First-principles data

## Si vacancy near the interface of SiO₂ on the polar faces of 4H-SiC (model 3), SiO₂/4H-SiC(0001) (Si face) interface 1, site in the 4H-SiC 5.8 Å from the interface, 4 C neighbours
DFT-HSE06 results
remark: one site in one model; the defect moves or rebonds away from this site; includes a wider rearrangement of the stack; this method missed its lab check
thermodynamic transition level ε(+2/+1) relative to the 4H-SiC valence band maximum: 1.34 eV
E_CBM − ε(+2/+1) in 4H-SiC: 1.80 eV
(+2/+1) charge transition level above the VBM of amorphous SiO₂: 3.78 eV
Ec − E(+2/+1), amorphous SiO₂: 3.69 eV
thermodynamic transition level ε(+1/0) relative to the 4H-SiC valence band maximum: 2.06 eV
E_CBM − ε(+1/0) in 4H-SiC: 1.08 eV